HSE06 (partly with r2SCAN force constants) + T-matrix and Boltzmann transport run on 4H-SiC (P63mc), Pd on Si's site, 4H polytype, hexagonal (h) Si site, charge -1, 3 unpaired electrons, no free-carrier scattering, 1e20 defects/cm³, averaged over directions (remark: the same calculation in r2SCAN missed its lab check on dopants that give free carriers; the defect's scattering is probably a little low; leaves out scattering by the defect's spin or reorientation; from a small supercell, whose images affect the defect strongly) finished: thermal conductivity (lattice part, 200 K) = 253 W/m-K, thermal conductivity (lattice part, 400 K) = 131 W/m-K, thermal conductivity (lattice part, 600 K) = 93.0 W/m-K
HSE06 run on α-Al2O3, Al vacancy (V_{Al}), charge -1, spin 1, about C1 symmetry, nucleus: O with 3 Al at 1.76 to 1.86 Å, 2.82 Å from the atom with the most spin finished: p-projected spin magnetization within the atom's PAW sphere = 0.019 electrons
r2SCAN ΔSCF on r2SCAN+rVV10 geometries run on uncovered (111) face of rhodium, C atom (in C4H9S; bonded to 2 H and 2 C; one of 2 alike) of reacted BuSH (split into C4H9S (on Rh) and H (on Rh)), 1.01 nm⁻² coverage (remark: its lab check passed, but had no case like this; other products may be lower) finished: BE(C 1s) relative to the Fermi edge with single-line experimental calibration = 284.40 eV
HSE06 run on Pb2ZrTiO6 (R3m), Ru substitutional on Ti (Ru_{Ti}) finished: zero-phonon transition energy for hole capture by the q = -1 defect = 2.09 eV, lattice relaxation energy for hole capture by the -1 charge state = 0.76 eV, average vibrational quantum for hole capture by a center of charge -1 = 74 meV, classical activation energy for non-radiative capture of a hole by the defect with charge -1 = 0.59 eV, emission peak energy for radiative hole capture in charge state -1 = 1.34 eV, 300 K emission peak width (FWHM) for capture of a VBM hole by the -1 charge state = 0.59 eV
r2SCAN+rVV10 run on parallel bilayer of ZrSe2 with its upper layer shifted 5/6 of the cell's long diagonal from AbC CaB stacking, sites lettered from the bottom, anions in capitals, AbC AbC is at 1/3 (remark: not checked against measurements) finished: ΔE_stack vs. AbC AbC = 59.57 meV per unit cell, d_int (distance between the layers' facing atomic planes) = 3.472 Å
r²SCAN run on amorphous In-Ga-O with In:Ga = 1:5, O atom (bonded to 3 Ga; to 4 Ga without the defect; 3.12 Å from the defect) at an O vacancy (charge +2; the missing O was bonded to 1 In and 3 Ga; nearest metals In at 2.0 Å, Ga at 2.2 Å, Ga at 2.4 Å, Ga at 2.8 Å and Ga at 3.3 Å) (remark: such values missed their lab check; a learned potential made the glass; includes a lasting rearrangement of the glass; the sign means little, as η is near 1) finished: ¹⁷O quadrupolar coupling constant C_Q = -4.24 MHz, ηQ = 0.92
ωB97X-D3(BJ) run on gaseous GeHI2⁻, singlet, anion of: diiodogermyl radical finished: zero-point energy correction = 0.224 eV
B2GP-PLYP-D3(BJ)//ωB97X-D3(BJ) run on H⁻ formation from gaseous ZrH3 by electron-induced ion-pair dissociation, leaving ZrH2⁺ (remark: not checked against measurements) finished: thermochemical reaction threshold ΔE(0 K) = 9.50 eV
HSE06 ΔSCF on r2SCAN+rVV10 geometries run on hydroxylated monoclinic HfO2 (-111) facet with 2.3 terminal OH and 2.3 μ-OH groups per nm², surface Hf atom (bonded to 6 O, and to N of the adsorbate; 1.6 Å below the adsorbate-free surface's top heavy atom) beside intact adsorbed (3-aminopropyl)triethoxysilane, 0.76 nm⁻² coverage (remark: its lab check passed, but had no case like this; partly dissociated, with a bond stretched by over 18%; its calibration, in a metal, may not carry over; a bond of the surface opens; less sure for a transition metal in a compound) finished: Hf 4f7/2 BE (vs. E_vac of the adsorbate-free surface, one-point calibration to experiment) = 21.41 eV
HISS + one-dimensional multiphonon theory with HSE06 coupling run on wurtzite AlN (P63mc), Ge on Al's site, net spin 0 μB at charge +1 and 1 μB at charge 0 (remark: one charge is never the lowest (negative U); from an extrapolated curve; other routes probably dominate; near or past the s-wave limit, so it only shows fast capture; such values missed their lab check badly, and real capture can be far faster) finished: σn (direct multiphonon, 300 K, q = +1) = 6.1e-14 cm²
r2SCAN+rVV10 run on (101)-oriented alpha-cristobalite SiO2 with 4.9 Q3 Si-OH surface sites per nm², band of the symmetric N-H stretch of NH2 bonded to Hf and N (one mode per cell) at the reacting site after the step O-HfCl3* + N2H4 → O-HfCl2(NHNH2)* + HCl (earlier: HfCl4 binds at O-H and loses Cl as HCl), in-plane cell area of 1.6 nm² (remark: not checked against measurements; the product may have lower forms) finished: surface-normal component of the infrared intensity per cell = 0.6 km/mol
PBEsol run on tetragonal (P42/nmc) Hf0.5Zr0.5O2 doped with 18.8 at.% Ge (cation basis), 0 GPa, Hf13Zr13Ge6O64 quasirandom supercell, single configuration (remark: not checked against measurements; the tetragonal cell is distorted, and is tetragonal only on average) finished: smallest pseudocubic lattice constant = 4.993 Å, intermediate axis length of the pseudocubic unit cell = 5.031 Å, longest pseudocubic lattice constant = 5.248 Å
HSE06 run on CaNiIn2 (Cmcm), r2SCAN structure, axes a < c < b finished: Sharvin conductance per unit area through the (111) plane = 0.517 ×10¹⁵ S/m²
r²SCAN run on Si vacancy on Ni/Si-terminated δ-Ni2Si(101), bulk-truncated surface, most stable termination (remark: this method missed its lab check on pure metals' adatoms; may include the magnetism of the slab's underside; uses lower magnetic states in which it wasn't relaxed) finished: migration energy along [010] = 1.49 eV, Q∥ (E_f + Em) for diffusion parallel to [010], stoichiometric crystal at 300 °C = 2.39 eV
r2SCAN+rVV10//rev-vdW-DF2 run on Si2Cl6 adsorbed on the Co/Si termination of CoSi(100) (remark: the same calculation in rev-vdW-DF2 missed its lab check; some starts fell apart, so it may be short-lived; the slab's lower magnetic state isn't used) finished: adsorption energy ΔE_ads (exothermic negative) = -1.86 eV, reaction energy to form it from the gases HCl, SiH4 and H2 = -6.78 eV
B2GP-PLYP-D3(BJ)//ωB97X-D3(BJ) run on gaseous SnF2, name: tin difluoride (remark: not checked against measurements) finished: vertical IP = 11.37 eV, adiabatic ionization energy = 11.13 eV, VEA = 0.89 eV, electron affinity (adiabatic) = 1.04 eV, VDE of the anion = 1.15 eV
ωB97X-D3(BJ) run on gaseous GeMe2(OMe)2, name: dimethoxydimethylgermane finished: zero-point energy correction = 4.306 eV
HSE06 run on Ta on W's site beside O on Se's site in free-standing monolayer 2H-WSe2 (remark: a lower bound, as the guest's own compounds aren't counted; not checked against measurements) finished: neutral defect formation energy under W-rich conditions (Ta referenced to bcc Ta, O to O2 gas) = -3.36 eV, neutral defect formation energy under Se-rich conditions (Ta referenced to bcc Ta, O to O2 gas) = -4.33 eV
CCSD(T)//ωB97X-D3(BJ) run on gas-phase dissociation Te(NMe2) → Te + NMe2 (remark: not checked against measurements) finished: energy required to break the bond at T = 0 K = 1.85 eV
LAK + Boltzmann transport with a constant mean free path run on Ni2SbTe2 (P63/mmc), r2SCAN-relaxed structure (remark: not checked against measurements; without dispersion, so weakly bound layers or chains may lie too far apart) finished: Δρ⊥/ρ0 (orbital, averaged over three axes, Bλ = 100 T·nm) = 1.5 %, Δρ⊥/ρ0 (orbital, averaged over three axes, Bλ = 1000 T·nm) = 45 %, longitudinal orbital magnetoresistance Δρ/ρ at Bℓ = 100 T nm, averaged over three axes = 0.43 %, longitudinal orbital magnetoresistance Δρ/ρ at Bℓ = 1000 T nm, averaged over three axes = 5.5 %
ωB97M-V//ωB97X-D3(BJ) run on the gas-phase dissociation ZrCl3(acac) → ZrCl2(acac) + Cl, acac: acetylacetonato (remark: not checked against measurements) finished: energy required to break the bond at T = 0 K = 4.32 eV
r2SCAN+rVV10 run on Br-covered RuAl(110) at a coverage of 1.0 Br atoms/nm², starting from the clean surface, reaction Br(g) → Br(surface), surface area of 1.00 nm² per cell (remark: this method missed its lab check; r2SCAN+rVV10's magnetism here may be an artefact) finished: mean energy change of the reaction on going from zero to this coverage = -3.52 eV
PBEsol+SOC + Landauer transport run on the Σ3 (44-5)/(-2-27)[1-10] asymmetric tilt grain boundary in CsCl-type IrAl (remark: the same calculation in r2SCAN missed its lab check on pure metals' clean boundaries; may not be converged) finished: resistance-area product = 10.2 fΩ m², mean electron reflectivity seen from the (44-5) grain = 75.6 %, mean electron reflectivity seen from the (-2-27) grain = 76.1 %, area-normalised Landauer conductance, G/A = 0.07467 ×10¹⁵ S/m²
ωB97M-V//ωB97X-D3(BJ) run on gaseous FeF2(CO)3, name: tricarbonyldifluoroiron finished: Fe(3d) character of the hole left by vertical ionisation = 90 %, C(2p) character of the hole left by vertical ionisation = 5 %, RMS radius of the vertically ionized orbital = 1.1 Å
RPBE//rev-vdW-DF2 run on surface reaction CH2C(CH2)OH_ads → CH2C(CH2)O_ads + H_ads on single-crystal Ir(111) (remark: not checked against measurements) finished: reaction energy at infinite separation of the adsorbed species = -0.28 eV
r2SCAN-D4//ωB97X-D3(BJ) run on the reactant complex of the gas-phase reaction Al(CH3CH(CH3)O)(CH3)2 + Si(NH2)4 → Al(CH3CH(CH3)O)(CH3)(NH2) + Si(CH3)(NH2)3, singlet; second reactant: a molecular model of an amino group; surface modeled: silicon nitride (remark: not checked against measurements) finished: enthalpy at 298 K with respect to the infinitely separated reactants = -119.8 kJ mol⁻¹
PBE0-D3(BJ)//ωB97X-D3(BJ) run on gas-phase dissociative ionization e⁻ + GaBr3(py) → GaBr3⁺ + pyridine + 2 e⁻, py: pyridine (remark: not checked against measurements) finished: thermochemical reaction threshold ΔE(0 K) = 11.62 eV
r²SCAN run on amorphous indium gallium zinc oxide with an atomic ratio of In:Ga:Zn = 4:2:3, O atom (bonded to 2 In and 2 Zn; 2.92 Å from the defect) at interstitial H (charge +1; as a hydroxyl; nearest metals Zn at 2.3 Å, Zn at 2.4 Å, Zn at 2.8 Å, In at 2.9 Å and Zn at 2.9 Å) (remark: not checked against measurements; a learned potential made the glass; without the cell's charged background, about 0.2 eV higher per unit of positive charge; with the core hole its sign may differ) finished: O 1s BE shift (initial state only) vs. mean O BE of the defect-free film = -0.41 eV, initial-state O 1s core-level binding energy shift relative to the same atom in the defect-free structure = -0.08 eV
r2SCAN-D4//ωB97X-D3(BJ) run on FeO(OH) → FeO + OH (gas phase) (remark: not checked against measurements; the double hybrid and the other functionals disagree; a ground state's spin is unsure) finished: energy required to break the bond at T = 0 K = 3.79 eV
RPBE run on NiSi (Pnma), Ti substitutional on Si (Ti_{Si}) (remark: not checked against measurements) finished: defect formation energy relative to the lowest-energy Ti site at the Ni-rich limit where a native defect becomes spontaneous = 0.00 eV, defect formation energy relative to the lowest-energy Ti site at the Si-rich limit where a native defect becomes spontaneous = 1.99 eV, formation energy above that of the most favorable Ti site, for chemical potentials at the middle of their allowed range = 0.12 eV
LAK on r2SCAN geometries run on low-density amorphous InGaZnO4 (5.53 g/cm³), In atom (bonded to 5 O at 2.04 to 2.30 Å), pristine, quenched model 7 (remark: such values missed their lab check, which had only other elements; a learned potential made the glass) finished: ¹¹⁵In NMR quadrupolar coupling parameter C_Q = -334 MHz
RPBE//rev-vdW-DF2 run on dissociation of adsorbed cyclo[C(C(C)(CH2))CHCHCCHCH] into cyclo[C(C(C)(CH))CHCHCCHCH]* and H* on Ru(10-11) (remark: not checked against measurements) finished: reaction energy at infinite separation of the adsorbed species = 0.04 eV